[r2SCAN meta-GGA] CaSc17B36 (space group R-3m): compression modulus = 192 GPa
[r²SCAN+rVV10] BiSbTe (space group No. 156): compression modulus = 36 GPa
[r2SCAN meta-GGA] Mn4Al11 (space group P-1): compression modulus = 93 GPa
[r²SCAN+rVV10] KZr2Te4 (space group No. 166): compression modulus = 34 GPa